Calculated properties

According to LC-ωPBE-D3(BJ)/SMD//B3LYP-D4, the aqueous oxidation of the Si-H bond of Si(SiH3)2F-H (a cluster model of silicon) by ClO⁻ (3 further explicit waters, etchant at 1 mol/L, multistep oxidation) (remark: this method missed its lab check; only the oxidant's O transfer was searched, and its Cl transfer may be much faster) has a Gibbs energy barrier at 25 °C (largest rise from the reactants or any minimum reached first) of 77.2 kJ/mol and a log10 of the Eyring rate per bond in s⁻¹ (25 °C, 1 mol/L of etchant) of -0.7.
According to ωB97M-V/SMD//B3LYP-D4, the reaction SiH(SiH3)2-SiH3 + H2O (Si-Si cleavage, aqueous, Si cluster model) (no further explicit waters, etchant at 1 mol/L, direct path with no adduct) (remark: this method missed its lab check) has a Gibbs energy barrier at 25 °C (largest rise from the reactants or any minimum reached first) of 180.4 kJ/mol and a log10 of the Eyring rate per bond in s⁻¹ (25 °C, in pure water) of -18.8.
According to DLPNO-CCSD(T)/CBS//B3LYP-D4 plus ωB97M-V/SMD solvation, the aqueous cleavage of the Si-O bond of Si(OSiH3)2(CH3)-OSiH3 (a cluster model of a low-k organosilicate) by HF with H3O⁺ (3 further explicit waters, etchant at 1 mol/L, its parts already together, associative path) (remark: this method missed its lab check) has a Gibbs energy barrier at 25 °C (largest rise from the reactants or any minimum reached first) of 95.8 kJ/mol and a log10 of the Eyring rate per bond in s⁻¹ (25 °C, 1 mol/L of preassociated etchant) of -4.0.
At the ωB97M-V/C-PCM//B3LYP-D4 level, the breaking of the Si-N bond by OH⁻(aq) in SiN_x modeled as the cluster SiF3-NHSiH3 (1 extra explicit H2O, 1 M etchant, associative mechanism) (remark: this method missed its lab check; with so few waters the barrier may be far off; ωB97M-V's Si-N barriers are far below those from measured etch rates) shows a Gibbs energy barrier at 25 °C (largest rise from the reactants or any minimum reached first) of 79.5 kJ/mol and a log10 of the Eyring rate per bond in s⁻¹ (25 °C, 1 mol/L of etchant) of -1.1.